O4SnZr in Pnc2, on the lattice of TiSnO4 by rSCAN -> me* 0.62 m0